| Compound | Space group | Case | Method | Remark | Result |
|---|---|---|---|---|---|
| the gas-phase dissociation InMe3(thf)⁺ → InMe3 + THF⁺ | - | thf: tetrahydrofuran | ωB97M-V//ωB97X-D3(BJ) | not checked against measurements | D(0 K) 2.53 eV |
| NbSi2 | P6222, #180 | unsupported (0001) film with a thickness of 0.22 nm, made, 1 atomic layer, in a competing spin state with moments of up to 1.39 μB that sum to 1.35 μB | r²SCAN | magnetic here, unlike the bulk, perhaps spuriously | energy per 3-atom cell above the magnetic state with local moments of up to 1.24 μB totaling 1.2 μB 0.002 eV |
| GaInO4Zn | P2/m, #10 | oxygen–zinc divacancy, Ga and Zn ordered in rows, charge +1, spin 1/2, on the O site with 2 Ga and 2 Zn at a mean 1.99 Å, about C1 symmetry, nucleus: O with 2 Ga at 1.84 Å and 1 Zn at 2.20 Å, 3.01 Å from the atom with the most spin | r2SCAN on HSE06 geometries | - | ¹⁷O NQCC -3.94 MHz; Voronoi atomic spin population ρ 0.103 electrons |
| clean GaN(0001) with N adatoms | - | reaction 2 N (adatoms) → N2(g) (desorption of a group V dimer) at two adatoms in neighbouring hollows (bare N and bare N), not counting the cost of moving one adatom there from the 2×2 pattern, 1.05 nm² cell | transition-state theory on r2SCAN+rVV10 | not checked against measurements; a spin crossing wasn't calculated; its electronic state is in doubt | lg(k/s⁻¹) at 700 °C 0.3; lg(k/s⁻¹) at 900 °C 2.6; lg(k/s⁻¹) at 1100 °C 4.2 |